La$_2$PdCu$_3$Al$_4$ (P-4m2) | DFT (r2SCAN) | imaginary dielectric function ε$_2$ (interband only) at 3 eV 7.2 | imaginary dielectric function ε$_2$ (interband only) at 5 eV 8.3
HgMnCl4 (R-3m) | r²SCAN+U+rVV10 | on-site magnetic moment m_Mn 4.53 Bohr magnetons
Ca$_7$MnN$_6$ (Pbcn) | hybrid DFT (HSE06) | theoretical minimum vertical gap between the valence and conduction bands 1.37 eV
SrAu$_5$ (F-43m) | DFT (r2SCAN) | L* value 79 | a* 5 | b* (CIELAB color) 0.00 | metric chroma C*$_{ab}$ 5
Y$_2$IrPtGa$_4$ (Amm2) | DFT (r2SCAN) | shear modulus of elasticity 49.5 GPa | modulus of elasticity 129 GPa | Poisson's coefficient ν 0.31 | theoretical density 9.57 g/cm^3 | bulk modulus of elasticity 106 GPa | elastic anisotropy index Aᵁ 1.1
MgAg$_2$Au$_6$ (C2/m) | DFT (r2SCAN) | Au–Au nearest-neighbor distance 2.70 Å | d$_{NN}$(Mg–Ag) 2.78 Å
HfTi$_2$Al (Cmcm) | DFT (r2SCAN) | resistivity × MFP, worst axis 72.2 ×10⁻¹⁶ Ω m²
Fe₂Rh₅ZnB₂ (P4/mbm) | DFT (r2SCAN) | iron 3d density of states at the Fermi energy per eV per iron atom 0.72 | rhodium 4d density of states at the Fermi energy per eV per rhodium atom 0.29 | zinc 3d density of states at the Fermi energy per eV per zinc atom 0.016 | boron 2p density of states at the Fermi energy per eV per boron atom 0.098
YAg$_4$Al$_8$ (I4/mmm) | DFT (r2SCAN) | width of the photon-energy range with hyperbolic dispersion 0.00 eV | avg. Im ε$_{inter}$ for λ from 800 to 2500 nm 52
CaAg7F12 (Immm) | DFT (r2SCAN) | net magnetization 0.05 μB per atom
alluaudite-like NaCo₃H₂As₃O₁₂ | r²SCAN+U | electron effective mass along a direction 17° from the reciprocal axis c* 0.40 m0 | electron effective mass along the b axis 0.41 m0 | effective mass m$_n$* for electrons 17° away from the a axis 0.45 m0
MnNiRh6 (P4/mmm) | DFT (r2SCAN) | principal component of the electric field gradient at the manganese site -0.49 ×10²¹ V/m² | asymmetry parameter of the electric field gradient at Mn 0.00 | unsigned quadrupole coupling constant (QCC) of Mn 3.90 MHz | highest zero-field quadrupole resonance frequency of the Mn nuclei 1.17 MHz | principal component of the electric field gradient at the nickel site 0.56 ×10²¹ V/m² | asymmetry parameter of the electric field gradient at Ni 0.00
SrMnGe$_2$ (P2$_1$/m) | DFT (r2SCAN) | avg. Bader vol. (Sr) 19.6 Å3 | avg. Bader vol. (Mn) 15.6 Å3 | avg. Bader vol. (Ge) 27.1 Å3
Er$_6$MnBi$_2$ (P-62m) | r²SCAN+rVV10 | Bi 6p orbital occupancy per atom 3.8 | occupied Bi 6p band centre relative to E$_F$ -3.29 eV
YSc$_2$Ag$_4$Si$_4$ (Immm) | DFT (r2SCAN) | imaginary dielectric function ε$_2$ (interband only) at 0.5 eV 38 | imaginary dielectric function ε$_2$ (interband only) at 0.75 eV 20 | imaginary dielectric function ε$_2$ (interband only) at 1 eV 18 | imaginary dielectric function ε$_2$ (interband only) at 1.25 eV 17 | imaginary dielectric function ε$_2$ (interband only) at 1.5 eV 17 | imaginary dielectric function ε$_2$ (interband only) at 2 eV 21
VRh$_5$Zn$_4$ (P4/mmm) | DFT (r2SCAN) | avg. Im ε$_{inter}$ for λ from 800 to 2500 nm 37
Li$_2$CaZrSe$_4$ (P2/m) | r²SCAN with spin–orbit coupling | energy separation between the VBM and the split-off band 0.41 eV | valence-band spin splitting Δ$_v$ 0.00 meV | spin-splitting parameter α of the valence band 0.00 eV Å | conduction-band spin splitting Δ$_c$ 0.00 meV | CB spin-splitting coefficient α 0.00 eV Å
BaSr4Nb5O15 (P4/mmm) | DFT (r2SCAN) | reflectance dip wavelength 510 nm | R at the reflectance dip 0.0 %
cesium hexachloroantimonate (C2/c) | r²SCAN+rVV10 | principal component of the electric field gradient at the cesium site -1.54 ×10²¹ V/m² | asymmetry parameter of the electric field gradient at Cs 0.15 | unsigned quadrupole coupling constant (QCC) of Cs 0.128 MHz | highest zero-field quadrupole resonance frequency of the Cs nuclei 0.027 MHz | principal component of the electric field gradient at the antimony site -1.32 ×10²¹ V/m² | asymmetry parameter of the electric field gradient at Sb 0.70
LiCeOTe (P4/nmm) | DFT (r2SCAN) | absolute local spin moment on Ce including SOC 0.93 Bohr magnetons
barium tritelluride (Pmm2) | r²SCAN+rVV10 | bare intraband plasma frequency ħω_p 3.02 eV | minimum unscreened ħω_p over polarizations 0.18 eV | lowest plasmon energy 12.82 eV | absorptance averaged over the solar spectrum in the opaque limit 56 % | visible light transmittance of a 10 nm film 67 % | width of the photon-energy range with hyperbolic dispersion 1.29 eV
SrPtGa$_4$ (Cmcm) | DFT (r2SCAN) | width of the photon-energy range with hyperbolic dispersion 0.00 eV | avg. Im ε$_{inter}$ for λ from 800 to 2500 nm 51
AgZn$_6$Ga$_{12}$ (R-3) | DFT (r2SCAN) | avg. Bader vol. (Ag) 20.9 Å3 | avg. Bader vol. (Zn) 15.9 Å3 | avg. Bader vol. (Ga) 18.2 Å3
BaCmF5 (C2/c) | DFT (r2SCAN) | atomic volume 15.9 A^3/atom